DFT results

Compound	Space group	measured	Theory	Result
monoclinic VO2	C2/c	VO2 (P21/c): refractive index 2.76 (at 3400 nm), refractive index 2.51 (at 630 nm)	r2SCAN+U shifted to the HSE06 gap	refractive index along the c axis at 589 nm 2.55; b-axis refractive index at 589 nm 2.61; n(589 nm) for E ⊥ bc 2.75
rhombohedral Pa2CeO7	R-3m	-	r2SCAN shifted to the HSE06 gap	no(589 nm) 2.39; refractive index along the c axis at 589 nm 2.49
monoclinic V4MnCuO12	C2	-	r2SCAN+U shifted to the HSE06 gap	b-axis refractive index at 589 nm 0.68; refractive index (589 nm, 3° from c) 1.86; refractive index (589 nm, nearly ⊥ bc plane) 2.20
Ce3BeCrS7	P63	-	r2SCAN shifted to the HSE06 gap	no(589 nm) 2.89; refractive index along the c axis at 589 nm 3.20
MgAl2O4	Pnma	MgAl2O4 (cubic spinel, Fd-3m): refractive index 1.72 (ceramic); MgAl2O4 (spinel, Fd-3m): refractive index 1.717 (at 589 nm, natural gem spinel)	r2SCAN shifted to the HSE06 gap	refractive index along the a axis at 589 nm 1.70; b-axis refractive index at 589 nm 1.71; refractive index along the c axis at 589 nm 1.68
trigonal SnGaAsO6	P-31c	-	r2SCAN shifted to the HSE06 gap	no(589 nm) 2.01; refractive index along the c axis at 589 nm 1.98
rhombohedral Pu3MgRb2O12	R-3m	-	r2SCAN shifted to the HSE06 gap	no(589 nm) 2.33; refractive index along the c axis at 589 nm 2.09
monoclinic RuBaCl6	C2/c	-	r2SCAN+rVV10 shifted to the HSE06 gap	refractive index (589 nm, 16° from c) 2.15; b-axis refractive index at 589 nm 2.18; n(589 nm) at 20° from the a axis 2.34
monoclinic MgV3O13P3	P21/m	-	r2SCAN+U shifted to the HSE06 gap	refractive index (589 nm, 18° from c) 1.78; b-axis refractive index at 589 nm 1.79; n(589 nm) at 29° from the a axis 1.85
monoclinic Pd2MgK2O6	C2/m	-	r2SCAN shifted to the HSE06 gap	RI (λ = 589 nm, ⊥ ab plane) 2.10; refractive index along the a axis at 589 nm 2.47; b-axis refractive index at 589 nm 2.48
hexagonal AsF5	P63/mmc	-	r2SCAN+rVV10 shifted to the HSE06 gap	no(589 nm) 1.42; refractive index along the c axis at 589 nm 1.43
Sm2As4O9	P-1	-	r2SCAN shifted to the HSE06 gap	refractive index (589 nm, 24° from c) 1.94; n(589 nm) at 35° from the a axis 1.99; principal refractive index at 589 nm (16° from b) 2.01